Simulation summary

Compound, Space group, System, Functional, Remark, Result
ordered Ta0.5Nb0.5C, "R-3m, No. 166", "neutral interstitial N atom, 28-atom simulation cell", PBEsol, -, maximum atomic displacement in the host lattice 0.210 Å
ordered PbS0.5Se0.5, "P3m1, No. 156", "(11-20) surface plane, 8.4-Å-thick slab", PBEsol, -, surface energy per unit area 0.34 J/m2
Bi6Te6Se2S, -, sheet, LDA, doubtful: it includes the strain energy of another functional's geometry, mixing energy relative to isostructural Bi2Te2Se and Bi2Te2S sheets 2.378 meV/atom
fcc Ni, -, "(001) surface plane, 6.9-Å-thick slab", PBE, -, "near-Fermi-level density of states (DOS, window half-width ≈ 0.2 eV) 1.763 states/eV per atom; spin polarization near the Fermi level -82.68 %; highest spin moment of any atom 0.760 Bohr magnetons"
Cd2MgS2Se, "P3m1, No. 156", "(11-20) surface plane, 4.2-Å-thick slab", PBEsol+D3, -, calculated VBM–CBM gap 2.64 eV
PtPdGe2, Pmn21, -, PET-MAD-S 1.6 (machine-learned potential), -, average volume per atom 16.3 Å3/atom
ordered InSe0.5S0.5, "R3m, No. 160", -, PBE+D3(BJ), -, length of lattice vector a 3.955 Å; unit-cell parameter c 24.62 Å
Al3NPAs, "P3m1, No. 156", "substitutional Te impurity at the P site, 1 out of 4", PBE, doubtful: it includes the strain energy of another functional's geometry, substitution energy 1.51 eV
In2CS, P3m1, -, PET-MAD-S 1.6 (machine-learned potential), -, formation energy per atom 0.09 eV per atom
WTi, "Cmmm, No. 65", "(010) surface plane, 9.1-Å-thick slab", PBE, -, E_vac − EF 4.63 eV
η-Pd2Zr4O, -, "substitutional F impurity at the O site, 1 out of 4", PBEsol, -, "near-Fermi-level density of states (DOS, window half-width ≈ 0.4 eV) 1.003 states/eV per atom"
Pd3Ti2, "Cmcm, No. 63", "(001) surface plane, 6.8-Å-thick slab", PBEsol, -, surface energy per unit area 1.76 J/m2
ordered ZnS0.6Se0.4, "R3m, No. 160", "(11-20) surface plane, 5.7-Å-thick slab", PBE, doubtful: it includes the strain energy of another functional's geometry, surface energy per unit area 0.35 J/m2
ordered Sc0.5Al0.5N, "C2/m, No. 12", -, PBE, -, average high-frequency dielectric constant 8.085; n∞ (orientational average) 2.843
Ga3Mg3K2, "R3m, No. 160", -, r2SCAN, -, "near-Fermi-level density of states (DOS, window half-width ≈ 0.4 eV) 0.280 states/eV per atom"
Au2Y3, -, "(100) film, around 8 angstroms thick, outermost gold swapped out for platinum", PBEsol, -, E_vac − EF 3.43 eV